Simulation summary

scalar-relativistic Hartree-Fock gives a pair of neutral S and Ag atoms in vacuum (lowest-energy state found, with respect to the isolated atoms) (remark: not checked against measurements) an interaction energy (0.25 Å apart) of 8066.0 eV, an interaction energy (0.3 Å apart) of 5366.4 eV, an interaction energy (0.35 Å apart) of 3724.3 eV, an interaction energy (0.4 Å apart) of 2603.3 eV, an interaction energy (0.45 Å apart) of 1867.8 eV and an interaction energy (0.5 Å apart) of 1377.3 eV.

scalar-relativistic LDA gives a pair of neutral Fe and Ir atoms in vacuum (lowest-energy state found, with respect to the isolated atoms) (remark: not checked against measurements; lacks spin-orbit coupling, which matters here) an interaction energy (1.6 Å apart) of -0.040 eV, an interaction energy (1.8 Å apart) of -4.542 eV and an interaction energy (2 Å apart) of -5.672 eV.

scalar-relativistic Hartree-Fock predicts that an isolated pair of neutral P and Cs atoms (lowest electronic state found, relative to the separate atoms) (remark: not checked against measurements) has an interaction energy (1.2 Å apart) of 81.84 eV, an interaction energy (1.3 Å apart) of 56.72 eV, an interaction energy (1.4 Å apart) of 39.02 eV, an interaction energy (1.5 Å apart) of 26.81 eV, an interaction energy (1.6 Å apart) of 18.51 eV and an interaction energy (1.8 Å apart) of 9.201 eV.

scalar-relativistic Hartree-Fock gives an isolated pair of neutral Fe and Bi atoms (lowest electronic state found, relative to the separate atoms) (remark: not checked against measurements) an interaction energy (0.8 Å apart) of 495.7 eV and an interaction energy (0.9 Å apart) of 313.8 eV.

scalar-relativistic CCSD(T) predicts that a pair of neutral Tc and Tl atoms in vacuum (lowest-energy state found, with respect to the isolated atoms) (remark: not checked against measurements) has an interaction energy (0.8 Å apart) of 750.3 eV, an interaction energy (0.9 Å apart) of 455.4 eV and an interaction energy (1 Å apart) of 285.8 eV.

scalar-relativistic CCSD(T) predicts that a pair of neutral Co and Os atoms in vacuum (lowest-energy state found, with respect to the isolated atoms) (remark: not checked against measurements) has an interaction energy (0.35 Å apart) of 7349.1 eV and an interaction energy (0.9 Å apart) of 233.0 eV.

scalar-relativistic Hartree-Fock predicts that a pair of neutral Mg and Ag atoms in vacuum (lowest-energy state found, with respect to the isolated atoms) (remark: not checked against measurements) has an interaction energy (0.5 Å apart) of 1089.5 eV, an interaction energy (0.6 Å apart) of 621.1 eV, an interaction energy (0.7 Å apart) of 376.1 eV, an interaction energy (0.8 Å apart) of 238.5 eV, an interaction energy (0.9 Å apart) of 155.1 eV and an interaction energy (1 Å apart) of 100.2 eV.

scalar-relativistic CCSD(T) predicts that a pair of neutral Sc and Mn atoms in vacuum (lowest-energy state found, with respect to the isolated atoms) (remark: not checked against measurements; less sure, as one determinant describes the pair poorly) has an interaction energy (1.4 Å apart) of 7.269 eV, an interaction energy (1.5 Å apart) of 4.462 eV, an interaction energy (1.6 Å apart) of 2.931 eV and an interaction energy (1.8 Å apart) of 1.450 eV.